DFT results

## Zn$_{2}$HfZrO$_{6}$ (space group R3)
DFT-PBEsol results
density ρ: 7.158 g cm⁻³
average distance from each atom to its closest neighbor: 2.007 Å
mean bond length at the Zr site for 6-fold coordination: 2.102 Å
mean bond length at the Hf site for 6-fold coordination: 2.079 Å

## Ga$_{4}$Sb$_{3}$As (space group P$\bar{4}$3m)
DFT-PBEsol results
density ρ: 5.517 g cm⁻³
average distance from each atom to its closest neighbor: 2.554 Å
lattice parameter a: 6.004 Å
mean bond length at the Sb site for 4-fold coordination: 2.632 Å
mean bond length at the As site for 4-fold coordination: 2.507 Å

## ThCoAu (space group P6$_{3}$/mmc)
DFT (r2SCAN) results
density ρ: 12.68 g cm⁻³
average distance from each atom to its closest neighbor: 2.751 Å
lattice parameter a: 4.398 Å
unit-cell parameter c: 7.630 Å
mean bond length at the Au site for 3-fold coordination: 2.539 Å
mean bond length at the Co site for 3-fold coordination: 2.539 Å

## BaSrZrTiO$_{6}$ (space group Pm)
DFT-PBE results
density ρ: 5.568 g cm⁻³
lattice parameter a: 5.778 Å
unit-cell parameter b: 4.106 Å
unit-cell parameter c: 5.782 Å
angle β between the conventional lattice vectors a and c: 90.23 °
mean bond length at the Ti site for 5-fold coordination: 1.999 Å

## PtPdNi$_{2}$Si$_{3}$Ge (space group Pm)
DFT-PBEsol results
density ρ: 8.804 g cm⁻³
average distance from each atom to its closest neighbor: 2.342 Å
lattice parameter a: 5.396 Å
unit-cell parameter b: 3.439 Å
unit-cell parameter c: 5.851 Å
angle β between the conventional lattice vectors a and c: 90.05 °

## defect chalcopyrite zinc gallium selenide
DFT-PBE results
density ρ: 4.932 g cm⁻³
average distance from each atom to its closest neighbor: 2.460 Å
lattice parameter a: 5.629 Å
unit-cell parameter c: 11.07 Å
mean bond length at the Ga site for 4-fold coordination: 2.455 Å
measured: density 5.21 g/cm³ (defect chalcopyrite, structure type marked uncertain), a = 5.496, c = 10.99 Å (defect chalcopyrite, 298 K, structure assignment uncertain)

## bct carbon (space group I4/mmm)
DFT (LDA) results
density ρ: 3.410 g cm⁻³
average distance from each atom to its closest neighbor: 1.509 Å
lattice parameter a: 4.337 Å
unit-cell parameter c: 2.488 Å
mean bond length at the C site for 4-fold coordination: 1.537 Å
measured: C (fcc): density 3.515 g/cm³

## L10 CoPd
DFT-PBE results
density ρ: 10.27 g cm⁻³
average distance from each atom to its closest neighbor: 2.659 Å
mean bond length at the Pd site for 12-fold coordination: 2.664 Å
mean bond length at the Co site for 12-fold coordination: 2.664 Å